Calculated properties

monoclinic C19H13BrO2 (P21, no. 4) by r2SCAN+rVV10 → electron mass (along b) 2.0 m_e, electron mass (along a) 5.6 m_e
orthorhombic Y3BiO7 (Cmcm, no. 63) by r²SCAN → electron mass (along a) 0.69 m_e, electron mass (along b) 0.71 m_e, electron mass (along c) 0.80 m_e
orthorhombic Na2MgF4 (Pbam, no. 55) by r²SCAN → electron mass (along c) 0.58 m_e, electron mass (along a) 0.58 m_e, electron mass (along b) 0.60 m_e
orthorhombic Rb3Fe2S4 (Pnma, no. 62) by r2SCAN+rVV10 → electron mass (along b) 14 m_e, electron mass (along c) 43 m_e
KLaAg2Sb2 (P-3m1) by r2SCAN+rVV10 → electron mass (in the ab plane) 0.54 m_e, electron mass (along c) 0.87 m_e
EuHfSi2O7 (C2) by r²SCAN → electron mass (at 7° from [10−1]) 0.47 m_e, electron mass (at 24° from the normal to the ab plane) 0.51 m_e, electron mass (along b) 0.54 m_e
triclinic C24H20N6O2 (P-1, no. 2) by r2SCAN+rVV10 → electron mass (at 3° from a) 4.2 m_e, electron mass (at 11° from [01−1]) 8.0 m_e, electron mass (at 21° from [011]) 18 m_e
Rb2ZnCo3F12 (P-1) by r2SCAN+U → electron mass (at 5° from c) 21 m_e, electron mass (at 16° from b) 38 m_e
trigonal ordered Ba0.5Sr0.5V2N4 (P-31m, no. 162) by r²SCAN → electron mass (in the ab plane) 5.3 m_e, electron mass (along c) 14 m_e
MgMn2Se3 (Immm) by r²SCAN → electron mass (along a) 0.67 m_e, electron mass (along c) 0.82 m_e, electron mass (along b) 4.2 m_e
orthorhombic Sr2SnTe4 (Ama2, no. 40) by r2SCAN+rVV10 → electron mass (along c) 0.28 m_e, electron mass (along a) 0.34 m_e, electron mass (along b) 0.42 m_e
rhombohedral CdRhF6 (R-3, no. 148) by r²SCAN → electron mass (in the ab plane) 20 m_e, electron mass (along c) 8.9 m_e
monoclinic ordered ZrPtSn0.5Ge0.5 (Pm, no. 6) by r²SCAN → electron mass (along b) 0.96 m_e, electron mass (at 16° from c) 0.98 m_e, electron mass (at 16° from the normal to the bc plane) 0.99 m_e
monoclinic Pb2HgS2I2 (C2/m, no. 12) by r2SCAN+rVV10 → electron mass (at 18° from the normal to the bc plane) 0.31 m_e, electron mass (along b) 0.41 m_e, electron mass (at 18° from c) 0.54 m_e
monoclinic Tl2TcI2Br4 (C2/m, no. 12) by r2SCAN+rVV10 → electron mass (along b) 1.3 m_e, electron mass (at 16° from a) 1.4 m_e, electron mass (at 16° from the normal to the ab plane) 4.7 m_e
trigonal BaGeTeO6 (P312, no. 149) by r²SCAN → electron mass (in the ab plane) 0.46 m_e, electron mass (along c) 0.68 m_e